Computed values

the reaction MoCp(CO)2(NO)* → MoCp(CO)2* + NO* on Mo(110) precovered with 11.4 O per nm², 1.75 nm² cell / rev-vdW-DF2 (remark: this method missed its lab check on clean surfaces' barriers; the layer has a lower arrangement that the search missed; the layer rearranges into a higher form than its reference, and a lower one may exist) / energy of the activated complex relative to the reactant in the gas phase: -2.13 eV / change in transition-state energy from the clean surface, with both energies relative to the gas: 3.49 eV
clean Cu<sub>2</sub>O(111), ordered monolayer of the carboxylic acid C7HF5O2 (R-COOH → RCOO* + H*, R = pentafluorophenyl, H* on a surface anion), 3.23 molecules/nm², 2 per cell / BEEF-vdW on rev-vdW-DF2 geometries (remark: not checked against measurements; a non-stoichiometric surface may be more stable; includes a rearrangement of the surface) / average reaction energy per adsorbate (uncoated surface and gas as reference, negative = favourable): -1.85 eV
W(110)/m-HfO<sub>2</sub>(010)/W(110) (+5.6 O/nm²), W atom (bonded to 10 W at 2.59 to 3.18 Å, 1 Si at 2.68 Å and 1 Hf at 3.34 Å; bonded to the added Si; in the electrode's outer plane) at Si on Hf's site (2.0 Å into the monoclinic HfO2(010) from the electrode's outer plane) in a stack / r²SCAN ΔSCF (remark: atoms' shifts narrowly missed their lab check; one small model of the interface; includes a wider rearrangement of the stack) / W 4f7/2 BE (vs. E<sub>F</sub>, calibrated to one measured line): 30.59 eV / W 4f XPS chemical shift from the mean line of the electrode interior in the defect-free stack: -0.50 eV
Hf(NH<sub>2</sub>)<sub>3</sub>Cl + NH<sub>3</sub> → Hf(NH<sub>2</sub>)<sub>4</sub> + HCl (gas-phase protonolysis) / collision-limit rate theory on ωB97M-V//ωB97X-D3(BJ) (remark: this method missed its lab check on rates; no saddle was found, and the real rate may be far lower) / decadic logarithm of an upper limit on the reaction rate constant in cm³ per molecule per second at 100 °C in the high-pressure limit: -24.3 / decadic logarithm of an upper limit on the reaction rate constant in cm³ per molecule per second at 200 °C in the high-pressure limit: -21.1 / decadic logarithm of an upper limit on the reaction rate constant in cm³ per molecule per second at 300 °C in the high-pressure limit: -18.9 / decadic logarithm of an upper limit on the reaction rate constant in cm³ per molecule per second at 400 °C in the high-pressure limit: -17.3
ferroelectric LiTaO3 [R3c], Rh on Ta's site / HSE06 hybrid DFT (remark: this charge state isn't settled) / closest rhodium–oxygen distance, charge state -3: 2.04 Å / displacement of Rh from the lattice site in charge state -3: 0.10 Å / closest rhodium–oxygen distance, charge state -4: 2.20 Å / displacement of Rh from the lattice site in charge state -4: 0.06 Å
amorphous In-Ga oxide (In:Ga = 1:5), O atom (bonded to 3 Ga; 3.54 Å from the defect) at an O vacancy (charge +2; the missing O was bonded to 1 In and 2 Ga; nearest metals Ga at 1.7 Å, Ga at 2.3 Å, In at 2.5 Å, Ga at 3.0 Å and Ga at 3.2 Å) / r2SCAN meta-GGA (remark: such values missed their lab check; a learned potential made the glass) / oxygen-17 quadrupolar coupling C_Q: 5.11 MHz / electric-field-gradient (EFG) asymmetry η: 0.51
adsorbed cyclo-C(CH<sub>2</sub>CH<sub>3</sub>)CH<sub>2</sub>CH<sub>2</sub>CH<sub>2</sub>CH on the (100) surface of iridium / detailed balance with unit sticking on optB88-vdW//rev-vdW-DF2 (remark: the same calculation in rev-vdW-DF2 missed its lab check on binding energies) / lg(k<sub>des</sub>/s⁻¹) at T = 200 °C: -1.1 / lg(k<sub>des</sub>/s⁻¹) at T = 300 °C: 2.3 / lg(k<sub>des</sub>/s⁻¹) at T = 400 °C: 4.7
reaction Ru(CH2CHCHCH2)(PhEt)* → Ru(CH2CHCHCH2)* + PhEt* on Ru(10-15) precovered with 1.2 PhEt per nm², 1.69 nm² cell, PhEt: ethylbenzene / optB88-vdW//rev-vdW-DF2 (remark: the same calculation in rev-vdW-DF2 missed its lab check on clean surfaces' barriers; the barrier may be too high, as the path starts above the reactants' lowest state; the saddle has no imaginary mode on a rigid slab; the clean surface's value is doubtful) / change in transition-state energy from the clean surface, with both energies relative to the gas: 0.19 eV
solid AlCe(OtBu)7, molecular crystal, space group R3, 1 formula unit per primitive cell / r²SCAN-D4//rev-vdW-DF2 (remark: the same calculation in rev-vdW-DF2 missed its lab check on differences between like compounds) / static energy of sublimation ΔE<sub>sub</sub>, phonons and molecular vibrations excluded: 128.9 kJ/mol / enthalpy of sublimation at 298 K: 126.6 kJ/mol / D4 contribution to ΔE<sub>sub</sub> (static): 99.4 kJ/mol
amorphous Ga-Zn-O with Ga:Zn = 1:1, O atom (bonded to 2 Ga and 2 Zn; to 2 Ga and 1 Zn without the defect; 3.77 Å from the defect) at interstitial H (charge +1; as a hydroxyl; nearest metals Ga at 2.4 Å, Ga at 2.5 Å, Ga at 2.6 Å, Zn at 2.9 Å and Zn at 3.1 Å) / LAK on r²SCAN geometries (remark: such values missed their lab check; a learned potential made the glass; includes a lasting rearrangement of the glass) / oxygen-17 quadrupolar coupling C_Q: 3.32 MHz
diamond cubic Si [Fd-3m], Pt on Si's site next to interstitial C, net spin 1 μB at charge +1 and 0 μB at charge 0, in a metastable form at charge +1 / DD-r²SCAN (remark: the same atoms are lower as another defect; the spin is unsure) / offset ΔQ of the potential energy curve minima for charge states +1 and 0: 1.39 amu^½ Å / largest single-atom relaxation between charge states +1 and 0: 0.10 Å
Sn diffusion along the Σ9 (221)[1-10] STGB in fcc Rh / DFT (PBEsol) (remark: the same calculation in r2SCAN missed its lab check) / energy barrier for migration along [1-10] of the pair formed by Sn on a Rh site and a Rh vacancy: 1.69 eV / energy barrier for migration along [11-4] of the pair formed by Sn on a Rh site and a Rh vacancy: 2.03 eV / Sn interstitial(cy) migration barrier along [1-10]: 1.00 eV / Sn interstitial(cy) migration barrier along [11-4]: 1.51 eV
amorphous InGaZnO4 of low density (4.75 g/cm³), O atom (neighbours In at 2.09 Å (which has 5 O), In at 2.12 Å (5 O), In at 2.15 Å (4 O); 2.46 Å from the defect) at an O vacancy (charge 0; the missing O was bonded to 3 In; nearest metals In at 1.7 Å, In at 1.9 Å, In at 2.0 Å, Zn at 3.1 Å and Zn at 3.4 Å) / r²SCAN with a full core hole (remark: such values missed their lab check; a learned potential made the glass) / O K-edge XAS onset shift vs. the same atom in the defect-free structure: -0.20 eV / O K-edge XAS centroid shift vs. the same atom in the defect-free structure: -0.03 eV
amorphous In-Ga-Zn-O (In:Ga:Zn = 1:3:6), O atom (bonded to 2 Ga and 2 Zn; 3.20 Å from the defect) at an O vacancy holding two H (charge 0; as two H on metals; the missing O was bonded to 4 Zn; nearest metals Zn at 1.8 Å, Zn at 2.1 Å, Zn at 2.4 Å, Zn at 2.8 Å and Ga at 3.4 Å) / r2SCAN meta-GGA (remark: such values missed their lab check; a learned potential made the glass) / oxygen-17 quadrupolar coupling C_Q: 3.29 MHz / electric-field-gradient (EFG) asymmetry η: 0.69
the reaction Ni(acac)2* → Ni(CH3C(O)CHC(CH2)O)(acac)* + H* on Ni/Si-terminated NiSi(010) (axes b < a < c), acac: acetylacetonate / rev-vdW-DF2 (remark: this method puts whole depositions too far uphill) / energy change of the surface reaction, each species adsorbed on its own: -0.51 eV
second transition state for cleavage of the Si-N bond in the silicon nitride cluster model Si(NHSiH<sub>3</sub>)<sub>2</sub>(NH<sub>2</sub>)-NHSiH<sub>3</sub> by aqueous HF<sub>2</sub>⁻, 3 further explicit waters, etchant at 1 mol/L, associative path; at this point: 2 H transfers / B3LYP-D4/C-PCM / magnitude of the imaginary vibrational frequency: 886 1/cm
reaction Al(CH<sub>3</sub>)<sub>2</sub>Cl* → Al(CH<sub>3</sub>)Cl* + CH<sub>3</sub>* on the Al/Ni termination of NiAl(110) precovered by PF<sub>3</sub> at 3.2 per nm², cell cross-section 0.94 nm^2 / harmonic transition-state theory on rev-vdW-DF2 (remark: this method missed its lab check on clean surfaces' barriers; it may split as it lands; may be too fast, as any rise to the separated fragments isn't counted) / log10(k<sub>1</sub>/s⁻¹), forward step, T = 200 °C: 9.3 / log10(k<sub>1</sub>/s⁻¹), forward step, T = 300 °C: 9.8 / log10(k<sub>1</sub>/s⁻¹), forward step, T = 400 °C: 10.2
amorphous In-Ga-Zn-O (In:Ga:Zn = 3:2:1), In atom (bonded to 6 O at 2.10 to 2.37 Å), pristine, quenched model 3 / HSE06 on r²SCAN geometries (remark: such values missed their lab check, which had only other elements; a learned potential made the glass) / ¹¹⁵In quadrupole coupling C_Q (eQV_zz/h): 158 MHz
gas-phase oxidative addition Ru(chd)(CO)2 + GeH4 → RuH(GeH3)(chd)(CO)2, chd: 1,3-cyclohexadiene / ωB97X-D3(BJ) (remark: a species has a lower, rearranged form) / entropy of reaction at 298 K and 1 bar: -155.0 J/(mol K) / zero-point energy correction to the reaction enthalpy: 7.7 kJ/mol
the transition state of the gas-phase oxidative addition Mo(CO)5 + HBr → MoHBr(CO)5, singlet path, step 2 of 2 / ωB97X-D3(BJ) / magnitude of the imaginary vibrational frequency: 639 1/cm / sum of Hirshfeld charges on the atoms of the first reactant: 0.14 e
amorphous InGa<sub>3</sub>Zn<sub>2</sub>O<sub>8</sub> with an amorphous HfO<sub>2</sub> overlayer, O atom (bonded to 1 Ga at 1.81 Å and 2 Zn at 1.92 to 1.93 Å; 5.3 Å from the defect's centre; 0.3 Å into the amorphous InGa3Zn2O8 from the interface) at an O vacancy (charge 0; 1.1 Å into the amorphous HfO2 from the interface) in a stack / PBEsol ΔSCF on HSE06 geometries (remark: atoms' shifts narrowly missed their lab check; one small model of the interface) / O 1s chemical shift from the average binding energy in the bulk-like region of the amorphous InGa<sub>3</sub>Zn<sub>2</sub>O<sub>8</sub> in the absence of the defect: -0.81 eV / initial-state component of the O 1s binding-energy shift, referenced to the average peak position inside the pristine a-InGa<sub>3</sub>Zn<sub>2</sub>O<sub>8</sub>: -0.79 eV / final-state contribution to the O 1s core-level shift relative to the mean line inside defect-free amorphous InGa<sub>3</sub>Zn<sub>2</sub>O<sub>8</sub>: -0.02 eV
gaseous RhCp(C4H6), name: (butadiene)(cyclopentadienyl)rhodium / binary-encounter-Bethe (BEB) theory on G0W0 levels//ωB97X-D3(BJ) (remark: not checked against measurements) / maximum total electron ionization cross section σ<sub>max</sub>: 30.6 Å² / electron energy at the peak of the ionisation cross section: 71 eV
cubic gallium(III) phosphide, phosphorus interstitial (P<sub>i</sub>), total magnetic moment 1 μB for q = 0 and 0 μB for q = -1 / DD-r²SCAN (remark: such values missed their lab check) / spectral width of the emission at T = 0 K (h⁺ capture, initial q = -1): 0.12 eV
amorphous In-Ga oxide (In:Ga = 1:1), Ga atom (bonded to 5 O; 2.64 Å from the defect) at an O vacancy (charge +2; the missing O was bonded to 2 In and 1 Ga; nearest metals In at 1.9 Å, In at 2.3 Å, Ga at 2.6 Å, Ga at 3.1 Å and In at 3.2 Å) / r2SCAN meta-GGA (remark: such values missed their lab check; a learned potential made the glass) / ⁷¹Ga C_Q: -34.4 MHz / electric-field-gradient (EFG) asymmetry η: 0.56